Calculated properties

crystal	space group	system	theory	remark	formation energy E<sub>f</sub> [eV]
rhombohedral SrHfO<sub>3</sub>	R-3c	neutral strontium on the hafnium site (SrHf), 40-atom host supercell, chemical potentials taken from the elemental phases	DFT-PBEsol	-	8.80
hexagonal Sr<sub>4</sub>Pd<sub>5</sub>Zn<sub>3</sub>	P-6m2	neutral missing zinc atom (VZn) (site 1 of 2), 36-atom host supercell, chemical potentials taken from the elemental phases	DFT-PBEsol	-	1.04
KFeMo2O8	P-3	neutral Mo vacancy, 36-atom cell, from the pure elements	DFT-HSE06	doubtful: two programs disagree under PBEsol	11.58
tetragonal Ca<sub>2</sub>TiRh<sub>4</sub>As<sub>3</sub>	P-4m2	neutral calcium self-interstitial (Ca<sub>i</sub>), 30-atom host supercell, chemical potentials taken from the elemental phases	PET-OMAD-S (machine-learned potential)	-	3.01
monoclinic Pt<sub>3</sub>S<sub>4</sub>Te<sub>2</sub>	C2/m	neutral missing sulfur atom (VS), 27-atom host supercell, chemical potentials taken from the elemental phases	DFT (LDA)	doubtful: it includes the strain energy of another functional's geometry	2.19
tetragonal KTlSe<sub>2</sub>	I4/mcm	neutral missing potassium atom (VK), 32-atom host supercell, chemical potentials taken from the elemental phases	DFT-HSE06	doubtful: it includes the strain energy of another functional's geometry	3.55
La5SnGe2	Fmmm	neutral La vacancy (14-fold site), 32-atom cell, from the pure elements	r2SCAN+SOC	-	1.26
orthorhombic Zr<sub>2</sub>MoGe<sub>6</sub>	C222	neutral molybdenum on the zirconium site (MoZr), 36-atom host supercell, chemical potentials taken from the elemental phases	PET-MAD-S 1.6 (machine-learned potential)	-	1.37
tetragonal HfTi<sub>2</sub>C<sub>2</sub>N	I4mm	neutral missing carbon atom (VC) (next to 4 Hf and 2 Ti), 30-atom host supercell, chemical potentials taken from the elemental phases	DFT-PBEsol	-	0.63
monoclinic Y<sub>8</sub>C<sub>4</sub>Bi	C2/m	neutral missing yttrium atom (VY) (site 4 of 4), 26-atom host supercell, chemical potentials taken from the elemental phases	DFT-r2SCAN	-	2.92
tetragonal BaMg<sub>2</sub>AuZn	I4mm	neutral barium on the magnesium site (BaMg), 25-atom host supercell, chemical potentials taken from the elemental phases	MACE-MPA-0 (machine-learned potential)	-	0.89
cubic Ta<sub>2</sub>WRu	Fm-3m	neutral missing tungsten atom (VW), 32-atom host supercell, chemical potentials taken from the elemental phases	DFT-r2SCAN	-	1.89
Hf<sub>2</sub>TaSe<sub>6</sub>	-	neutral missing hafnium atom (VHf) in a sheet, 27-atom host supercell, chemical potentials taken from the elemental phases	PET-MAD-S 1.6 (machine-learned potential)	-	5.50
orthorhombic La<sub>2</sub>RuFeSi<sub>4</sub>	Amm2	neutral missing ruthenium atom (VRu), 32-atom host supercell, chemical potentials taken from the elemental phases	OFR2	doubtful: it includes the strain energy of another functional's geometry	1.96
VRh2Ga	I4/mmm	neutral Ga-on-V antisite, 32-atom cell, from the pure elements	SevenNet-0 (machine-learned potential)	-	-0.68
rhombohedral NaBiHf<sub>2</sub>O<sub>6</sub>	R3	neutral missing oxygen atom (VO) (2-fold site), 40-atom host supercell, chemical potentials taken from the elemental phases	SevenNet-l3i5 (machine-learned potential)	-	5.43
rhombohedral SrMg<sub>2</sub>ScAu<sub>4</sub>	R-3m	neutral gold on the magnesium site (AuMg), 32-atom host supercell, chemical potentials taken from the elemental phases	DFT (LDA)	doubtful: it includes the strain energy of another functional's geometry	0.58
La3TiAl2O9	Cmmm	neutral La vacancy (site 2 of 2), 30-atom cell, from the pure elements	DFT-r2SCAN	-	6.08
rhombohedral RbSnCl<sub>3</sub>	R-3	neutral tin on the chlorine site (SnCl), 30-atom host supercell, chemical potentials taken from the elemental phases	DFT-r2SCAN	-	4.55
monoclinic InAlS<sub>3</sub>	C2/m	neutral aluminum on the indium site (AlIn), 30-atom host supercell, chemical potentials taken from the elemental phases	SevenNet-0+D3(BJ) (machine-learned potential)	-	-1.11
hexagonal SrPtGa	P-6m2	neutral nitrogen in an interstitial position (N<sub>i</sub>), 24-atom host supercell, chemical potentials taken from the elemental phases	SevenNet-0 (machine-learned potential)	-	-0.02
CdZnIn4O8	C2/m	neutral O interstitial, 28-atom cell, from the pure elements	DFT-r2SCAN	-	1.51
monoclinic ordered Ga<sub>0.375</sub>Al<sub>0.625</sub>As	Pm	neutral missing arsenic atom (VAs) (site 8 of 8), 32-atom host supercell, chemical potentials taken from the elemental phases	DFT-PBEsol	-	3.43
Ca5MnP4	Cm	neutral Ca vacancy (site 5 of 5), 30-atom cell, from the pure elements	DFT-r2SCAN	not the ground state	3.56